First-principles data

Within hybrid DFT (HSE06), FeCo$_{4}$Zn$_{2}$Sn (No. 123) is found to have a net spin moment of 1.1 μB/atom. Within DFT (r2SCAN), FeCoSi (Pnma) (-1.2% biaxial strain in the (010) plane) is found to have a net spin moment of 0.9 μB/atom. GaCoF6 (R-3) (on the lattice of CrCoF6) was studied in r2SCAN+rVV10, where its net spin moment equals 0.5 μB/atom. Mn$_{7}$Pd$_{9}$ (No. 139) was studied in DFT (PBEsol) (remark: not the ground state), where its net spin moment equals 1.9 μB/atom. ordered Sr$_{0.5}$Ca$_{2.5}$IrO$_{6}$ (No. 1) was studied in DFT (r2SCAN), where its net spin moment equals 0.3 μB/atom. Fe$_{7}$Ni$_{2}$ (No. 164) was studied in DFT (LDA), where its net spin moment equals 2.1 μB/atom. Ti3Co8Al (P3m1) was studied in DFT (PBEsol), where its net spin moment equals 0.3 μB/atom. CaCuFeGe$_{2}$ (No. 119) ((001) biaxial strain, ε = +1.2%) was studied in optB88-vdW (remark: not the ground state), where its net spin moment equals 0.4 μB/atom. Within hybrid DFT (HSE06), Mn$_{2}$N (No. 58) ((001) biaxial strain, ε = -1%) is found to have a net spin moment of 2.0 μB/atom. Within MS2, Ru$_{3}$Ge (No. 221) is found to have a net spin moment of 0.6 μB/atom. C$_{4}$H$_{14}$Cl$_{2}$CoN$_{2}$O$_{6}$ (No. 14) was studied in DFT (r2SCAN), where its net spin moment equals 0.1 μB/atom. Within DFT (PBEsol), Mg2Mn2S3Te (Cm) (spins up-up-down) is found to have a net spin moment of 0.4 μB/atom. C12H36Br2P4Tc (I-42m) was studied in r2SCAN+rVV10, where its net spin moment equals 0.0 μB/atom. Within WC, Cs2LiFeCl6 (Fm-3m) (remark: not the ground state) is found to have a net spin moment of 0.5 μB/atom. Within LAK, CoFe$_{3}$PtNi (No. 6) is found to have a net spin moment of 1.9 μB/atom. Within DFT (r2SCAN), MoP$_{2}$ (No. 205) is found to have a net spin moment of 0.8 μB/atom. Ti$_{2}$FeNi$_{9}$ (No. 123) was studied in optPBE-vdW, where its net spin moment equals 0.4 μB/atom. ordered MnGa$_{0.2}$Al$_{0.8}$ (No. 123) was studied in LAK, where its net spin moment equals 1.7 μB/atom. Within hybrid DFT (HSE06), FeAg$_{3}$F$_{7}$ (No. 65) (under +5.4% shear between [100] and [001]) is found to have a net spin moment of 0.4 μB/atom. Within r2SCAN+rVV10, Mn2V3AlS8 (R-3m) (on the lattice of Mn2Cr3AlS8) is found to have a net spin moment of 0.3 μB/atom. La3Cr2N6 (I4/mmm) (spins ferromagnetic) was studied in DFT (PBEsol), where its net spin moment equals 0.1 μB/atom. Within BEEF-vdW, TaMn$_{2}$Ga (No. 225) is found to have a net spin moment of 0.5 μB/atom. Ti$_{2}$Nb$_{3}$Co$_{5}$ (No. 123) (in the unit cell of Ti$_{2}$Nb$_{3}$Ru$_{5}$) was studied in DFT (r2SCAN), where its net spin moment equals 0.8 μB/atom. Fe5Pt6Ni (Cmmm) was studied in WC, where its net spin moment equals 1.5 μB/atom.